{"formula": "Li4ZnIrO6", "sg": "C2", "xc": "r2SCAN", "net spin moment [μB per atom]": 0.00}
{"formula": "Li3SbO4", "sg": "C2/c", "xc": "r2SCAN", "net spin moment [μB per atom]": 0.00}
{"formula": "Ce4Ni2C4N", "sg": "Pmmm", "xc": "r2SCAN", "remark": "the magnetic order is undecided", "net spin moment [μB per atom]": 0.09}
{"formula": "SrCu2", "sg": "P6/mmm", "xc": "r2SCAN", "net spin moment [μB per atom]": 0.00}